Mn4Rh4BiSb3 (P-43m) by PBEsol+SOC -> DOS near EF (about ±0.4 eV) 0.643 states/eV per atom, largest atomic spin magnetic moment 3.498 μ_B, largest magnitude of the atomic orbital moment μL 0.043 μ_B
Y2MnZnC (P4/mmm) by GAM -> DOS near EF (about ±0.4 eV) 0.710 states/eV per atom, spin polarization P close to the Fermi level 10.28 %, largest atomic spin magnetic moment 3.569 μ_B
Y2Co3RuP4 (C222) by PBEsol+SOC -> DOS near EF (about ±0.4 eV) 0.592 states/eV per atom, largest atomic spin magnetic moment 0.620 μ_B, largest magnitude of the atomic orbital moment μL 0.035 μ_B
Nb10CoRh (C2/m), -1.5% biaxial strain in the (100) plane by DFT (PBEsol) -> DOS near EF (about ±0.4 eV) 0.893 states/eV per atom, ΔE vs. the undeformed cell 6.901 meV atom⁻¹, average in-plane stress (tensile positive) -4.363 GPa
MgNi2AuN (P4/mmm) by optPBE-vdW -> DOS near EF (about ±0.4 eV) 0.700 states/eV per atom
B2 PtAl by vdW-DF3-opt2 -> DOS near EF (about ±0.4 eV) 0.334 states/eV per atom
Ca2HfZr3Ir4 (C222) by AM05 -> DOS near EF (about ±0.4 eV) 0.646 states/eV per atom
HfMo3S5Te3 (P3m1) by rVV10 -> DOS near EF (about ±0.4 eV) 0.291 states/eV per atom, spin polarization P close to the Fermi level 8.43 %, modulus of rigidity (Hill average) 22.75 GPa, E_VRH 58.64 GPa, second-order elastic constant C11 118.4 GPa, second-order elastic constant C12 48.01 GPa
Y4Cu3AgSn2 (Cm) by r2SCAN meta-GGA -> DOS near EF (about ±0.4 eV) 0.620 states/eV per atom, highest Gamma-point phonon wavenumber of the calculated cell 195.6 cm^-1
VReAs (P4/nmm) by WC -> DOS near EF (about ±0.4 eV) 0.710 states/eV per atom
BaPdSiGe2 (Fmm2) by WC -> DOS near EF (about ±0.4 eV) 0.349 states/eV per atom
Ni3PtAl8 (Pm-3m) by HSE06 hybrid DFT -> DOS near EF (about ±0.4 eV) 0.347 states/eV per atom, modulus of rigidity (Hill average) 52.72 GPa, E_VRH 138.7 GPa, mixing energy relative to PtAl2 and NiAl2 in the Fm-3m structure 3.913 meV atom⁻¹, Voigt-Reuss-Hill Poisson ratio ν_VRH 0.315, longitudinal acoustic velocity (polycrystalline average) 6.104 km s⁻¹
YRhNiIn (Imm2) by DFT-LDA -> DOS near EF (about ±0.4 eV) 0.690 states/eV per atom
CrSnGe (I4mm) by DFT-LDA -> DOS near EF (about ±0.4 eV) 0.590 states/eV per atom, highest Gamma-point phonon wavenumber of the calculated cell 276.0 cm^-1
ScAgIn (Pm) by r²SCAN+SOC -> DOS near EF (about ±0.4 eV) 0.658 states/eV per atom
Mg6Hf2ZrIn3 (C2/m), at 2 GPa by DFT-LDA -> DOS near EF (about ±0.4 eV) 0.451 states/eV per atom
HfMoGe (Pnma), ε_biax = +1% in the (010) plane, all other strains zero by r2SCAN meta-GGA -> DOS near EF (about ±0.4 eV) 0.429 states/eV per atom, ΔE vs. the undeformed cell 4.518 meV atom⁻¹, average in-plane stress (tensile positive) 4.123 GPa
Ta2ZrN3 (P6_3/mmc) by r²SCAN+SOC -> DOS near EF (about ±0.4 eV) 0.358 states/eV per atom
Ta3AlC2 MAX phase, under uniaxial strain of +1.5% in the [0001] direction by optB88-vdW -> DOS near EF (about ±0.4 eV) 0.186 states/eV per atom
In4Al3N2Sb5 (R3m) by DFT (PBEsol) -> DOS near EF (about ±0.4 eV) 0.240 states/eV per atom
Pt4Ge (Cmmm) by DFT (PBEsol) -> DOS near EF (about ±0.4 eV) 0.580 states/eV per atom, highest Gamma-point phonon wavenumber of the calculated cell 263.5 cm^-1
ScNbSi (P4/nmm) by HSE06 hybrid DFT -> DOS near EF (about ±0.4 eV) 0.629 states/eV per atom
Ni4NbWAl6 (C2/m) by HSE06 hybrid DFT -> DOS near EF (about ±0.4 eV) 0.361 states/eV per atom, modulus of rigidity (Hill average) 81.15 GPa, E_VRH 209.4 GPa, Voigt-Reuss-Hill Poisson ratio ν_VRH 0.290, longitudinal acoustic velocity (polycrystalline average) 6.268 km s⁻¹, vt (polycrystal) 3.408 km s⁻¹
La6As2Se3S (C2) by r²SCAN+D4+SOC -> DOS near EF (about ±0.4 eV) 0.478 states/eV per atom